Simulation summary

## HfTiS$_2$Se$_2$ (P2/m), selenium-site arsenic (AsSe), doped with 12.5% arsenic
r2SCAN meta-GGA results
mean density of states in a window of roughly ±0.4 eV centred on E$_F$: 0.199 states/eV per atom

## AuAg3 (P63/mmc), (0001) surface, 9.4 Å film
GGA-PBEsol results
remark: doubtful
mean density of states in a window of roughly ±0.2 eV centred on E$_F$: 0.219 states/eV per atom

## TiSi, film with its surfaces parallel to the (010) planes, ≈8-Å-thick layer
GGA-PBEsol results
lattice constant a: 3.621 Å
cell length b: 3.791 Å
mean nearest-neighbour (NN) spacing: 2.623 Å
thickness between the outermost atoms: 6.139 Å

## W4GeSi7 (Amm2)
GGA-PBE results
mean density of states in a window of roughly ±0.4 eV centred on E$_F$: 0.160 states/eV per atom

## NiGaS$_2$BrCl, 2D form
r2SCAN meta-GGA results
remark: doubtful
vacuum work function: 5.79 eV

## Ge$_2$Sb$_2$Te$_5$ (010) surface (Cm), 6.0-Å-thick slab
GGA-PBE results
remark: doubtful: it includes the strain energy of another functional's geometry
specific surface energy: 0.06 J/m2

## ZrTiCl$_8$ (P2)
HSE06 hybrid DFT results
calculated energy band gap: 3.69 eV

## γ-MoC (11$\bar{2}$0) surface (P$\bar{6}$m2), 5.8-Å-thick slab
DFT-LDA results
remark: doubtful: it includes the strain energy of another functional's geometry
specific surface energy: 3.79 J/m2